1. SiO₂/Si(001) (model 3), Si atom (bonded to 2 O at 1.64 to 1.92 Å and 2 Si at 2.35 to 2.38 Å; 4.1 Å from the defect's centre; 0.9 Å into the Si from the interface) at a Si vacancy (charge 0; 0.6 Å into the Si from the interface) in a stack: r²SCAN ΔSCF on HSE06 geometries (remark: atoms' shifts narrowly missed their lab check; one small model of the interface; includes a wider rearrangement of the stack; atoms move off their sites; the frozen core made Si's shifts 12% too large in test molecules) BE(Si 2p) − mean BE(Si 2p inside defect-free Si) 2.18 eV